Calculated properties

amorphous oxide with a metal composition of In:Ga:Zn = 1:3:6, Zn atom (bonded to 3 O; to 4 O without the defect; 1.77 Å from the defect) at an O vacancy (charge 0; the missing O was bonded to 2 In, 1 Ga and 1 Zn; nearest metals Zn at 1.8 Å, In at 1.8 Å, Ga at 2.3 Å, In at 2.6 Å and Zn at 3.3 Å) by r2SCAN (remark: such values missed their lab check; a learned potential made the glass; it may ionize in a larger cell) → quadrupole coupling C_Q of ⁶⁷Zn 34.7 MHz, field-gradient asymmetry η 0.54
gaseous VI, name: vanadium monoiodide by PBE0-D3(BJ)//ωB97X-D3(BJ) (remark: not checked against measurements) → adiabatic ionization energy 7.27 eV
clean tungsten (110) surface, reaction MoO2Cl2 → MoOCl2* + O* (dissociative adsorption), 1.13 nm² supercell by rev-vdW-DF2//r2SCAN+rVV10 (remark: not checked against measurements) → reaction energy (from the separated reactants to the product) -4.81 eV
zinc oxide, substitutional arsenic impurity at the oxygen site, defects of charge -1 at 1 × 10²⁰ cm⁻³, no scattering by free electrons or holes by r2SCAN + T-matrix and Boltzmann transport (remark: this method missed its lab check on dopants that give free carriers; the defect's scattering is probably a little low) → mean phonon-defect scattering rate (1.5 THz) 20 ns⁻¹, mean phonon-defect scattering rate (2 THz) 140 ns⁻¹, mean phonon-defect scattering rate (3 THz) 59 ns⁻¹, mean phonon-defect scattering rate (4 THz) 66 ns⁻¹